Calculated properties

Formula; Symmetry; System; Theory; Density of states within about 0.4 eV of the Fermi level [states/eV per atom]; Spin polarisation near the Fermi level [%]; Net spin moment of the cell [μB]; Largest spin moment on one atom [μB]
Co2Pt5Ni5; C2/m; Ag_{Pt} (next to 8 Ni and 4 Pt), on 1 of 15 sublattice sites; r2SCAN; 0.928; -63.31; 29.84; 2.165